We ran harmonic transition-state theory on rev-vdW-DF2 on the reaction ZnI* → Zn* + I* on Mo(110) (remark: this method missed its lab check on barriers; the path may rise further; the barrier may be far too high, as the path may not begin at the reactant's lowest pose; the path may not begin at the reactant's pose; only an estimate, as no saddle converged) and found that its log10(k_rev/s⁻¹) at 300 °C, per site at unit coverages is 1.9.